DFT results

At the r2SCAN meta-GGA level, InBe2AgTe4 [I-4] shows a formation energy of -0.39 eV per atom.

According to r2SCAN meta-GGA, HgIrLu2 [Fm-3m] has a formation energy of -0.71 eV per atom.

According to r2SCAN+rVV10, Ge3Te2Cl2 [R-3m] has a formation energy of -0.34 eV per atom.

At the r2SCAN meta-GGA level, BeSiN2 [P-4m2] shows a formation energy of -1.39 eV per atom.